DFT results

We ran DFT-PBEsol on orthorhombic CoZnAg4Ba4O4Se4 [No. 65] (remark: doubtful: the cell and its end members may not have kept one structure) and found that its mixing energy relative to Ba2Ag2CoO2Se2 and Ba2Ag2ZnO2Se2 in the I4/mmm structure is 12.11 meV per atom.